The (10$\bar{1}$0) surface of wurtzite magnesium telluride (4.0 Å film) was studied in GGA-PBE, where its electron affinity equals 2.97 eV.
Within HSE06@PBE, the (11$\bar{2}$0) surface of Ga$_3$P$_2$As [#156] (3.9 Å film) is found to have an electron affinity of 3.38 eV.